Calculated properties

WO3 (space group Pm-3m), +1% biaxial strain in the (001) plane, other dimensions held / PBE / lowest zone-center optical phonon frequency (negative if imaginary) -324.6 1/cm